First-principles data

Compound & Space group & Functional & Result \\
\hline
LiTiPtTl & F-43m & HSE & calculated band gap 1.20 eV \\
yttrium niobate & I4_1/amd & PET-MAD-S 1.6+D3(BJ) (machine-learned potential) & lowest optical phonon at the zone centre (negative if imaginary) 67.41 cm⁻¹; mean lattice thermal conductivity at 300 K 3.869 W/(m K); lattice thermal conductivity across the c axis at 300 K 3.371 W/(m K); lattice thermal conductivity along the c axis at 300 K 4.867 W/(m K); mean lattice thermal conductivity at 300 K with a single isotope of each element 3.872 W/(m K) \\